Computed values

## Ti3Pd2PtGe2Si in Amm2
r²SCAN results
enthalpy of mixing ΔH_mix from the P-62m end members Ti3Pd3Ge2Si and Ti3Pt3Ge2Si: -5.097 meV/atom

## Ti3PdPt2Ge2Si in Amm2
GGA-PBEsol results
enthalpy of mixing ΔH_mix from the P-62m end members Ti3Pd3Ge2Si and Ti3Pt3Ge2Si: -5.190 meV/atom